## substrate-free Hf0.5Zr0.5O2 film with a thickness of 3 cation layers, cut parallel to the (010) plane of the polar Pca21 crystal, P ∥ c, alternating Hf/Zr planes, unpassivated
r²SCAN+rVV10 results
remark: not checked against measurements; it may have no barrier to the lower form; only metastable
surface stress along the cell's 5.06 Å edge (positive if tensile): -0.84 N/m
surface stress perpendicular to the cell's 5.06 Å edge (positive if tensile): -0.72 N/m
magnitude of the shear surface stress along the cell's 5.06 Å edge: 0.36 N/m